According to harmonic transition-state theory on RPBE//rev-vdW-DF2, the reaction Al(CH3)* → Al* + CH3* on Al-terminated Al3Ti(110) precovered with 5.7 Al(CH3) per nm² (periodic surface cell of 1.4 square nanometres) (remark: the layer rearranges into a lower form than its reference; the layer has a lower arrangement that the search missed; the barrier may be too high, as the path starts above the reactants' lowest state; the saddle has no imaginary mode on a rigid slab; the search may have missed a lower arrangement of the layer) has a log10 of the site-normalized backward rate constant in s⁻¹ at unit coverages, 300 °C of 7.2.
At the harmonic transition-state theory on RPBE//rev-vdW-DF2 level, the SiH3CH3* → SiH2CH3* + H* step on Si-terminated t-MoSi2(112) at a (CH3)3CN precoverage of 2.4 nm⁻² (periodic surface cell of 1.65 square nanometres) shows a log10 of the site-normalized backward rate constant in s⁻¹ at unit coverages, 300 °C of -3.3 and a common logarithm of the reaction probability per surface collision from the gas phase at 300 °C, layer blocking not included of -21.5.
According to harmonic transition-state theory on RPBE//rev-vdW-DF2, the reaction SiH2I2* → SiHI2* + H* on Si-terminated CoSi2(111) precovered with 2.7 Me-amd per nm² (1.49 nm² cell, Me-amd: N,N'-dimethylacetamidinate) (remark: the layer rearranges into a lower form than its reference; the layer rearranges into a higher form than its reference, and a lower one may exist; the layer has a lower arrangement that the search missed; the barrier may be too low, as DFT didn't follow the whole path) has a log10 of the site-normalized backward rate constant in s⁻¹ at unit coverages, 300 °C of 3.9.
At the harmonic transition-state theory on r2SCAN+rVV10//rev-vdW-DF2 level, Ru(PF3)2* → Ru(PF3)* + PF3* on Si-precovered (14.4 nm⁻²) Ru/Si-terminated CsCl-type RuSi(110) (periodic surface cell of 0.97 square nanometres) (remark: the same calculation in rev-vdW-DF2 missed its lab check on clean surfaces' barriers; an adsorbed state may be short-lived; the barrier may be too high, as the path starts above the reactants' lowest state; the surface itself rearranges) shows a log10 of the site-normalized backward rate constant in s⁻¹ at unit coverages, 300 °C of 2.2.
At the harmonic transition-state theory on optB88-vdW//rev-vdW-DF2 level, the cleavage of Si2H6* into SiH3SiH2* and H* on the (100) face of Co/Si-terminated CoSi predosed with 0.6 iPr-dad per square nanometre (1.56 nm² cell, iPr-dad: 1,4-diisopropyl-1,4-diazabutadiene) (remark: the same calculation in rev-vdW-DF2 missed its lab check on clean surfaces' barriers) shows a log10 of the site-normalized backward rate constant in s⁻¹ at unit coverages, 300 °C of 5.6 and a common logarithm of the reaction probability per surface collision from the gas phase at 300 °C, layer blocking not included of 0.0.
At the harmonic transition-state theory on rev-vdW-DF2 level, the dissociation of adsorbed H2 into 2 adsorbed H atoms on Rh(211) at an EtCp coverage of 2.2 nm⁻² (periodic surface cell of 1.78 square nanometres) (remark: this method missed its lab check on clean surfaces' barriers; the layer rearranges into a higher form than its reference, and a lower one may exist; the search may have missed a lower arrangement of the layer) shows a log10 of the site-normalized backward rate constant in s⁻¹ at unit coverages, 300 °C of 5.5 and a common logarithm of the reaction probability per surface collision from the gas phase at 300 °C, layer blocking not included of -1.1.
At the harmonic transition-state theory on optB88-vdW//rev-vdW-DF2 level, the loss of one H atom from adsorbed N2H4 to the Ru(10-15) surface, leaving NH2NH* and H*, at a C2H5 precoverage of 5.9 per nm² (periodic surface cell of 1.35 square nanometres) (remark: the same calculation in rev-vdW-DF2 missed its lab check on clean surfaces' barriers; the layer rearranges into a lower form than its reference; the layer rearranges into a higher form than its reference, and a lower one may exist; the layer has a lower arrangement that the search missed; the barrier may be too high, as the path starts above the reactants' lowest state; the search may have missed a lower arrangement of the layer) shows a log10 of the site-normalized backward rate constant in s⁻¹ at unit coverages, 300 °C of 1.8.
According to harmonic transition-state theory on r2SCAN+rVV10//rev-vdW-DF2, the step SiH4* + Cl* → SiH3* + HCl* on Ir(111) with a preadsorbed Cl coverage of 7.8 nm⁻² (periodic surface cell of 1.03 square nanometres) (remark: the same calculation in rev-vdW-DF2 missed its lab check on clean surfaces' barriers; a bond is so stretched that an adsorbate may be little more than its pieces; the layer rearranges into a higher form than its reference, and a lower one may exist; an adsorbed state may be short-lived; the search may have missed a lower arrangement of the layer; only an estimate, as no saddle converged) has a log10 of the site-normalized backward rate constant in s⁻¹ at unit coverages, 300 °C of 0.2.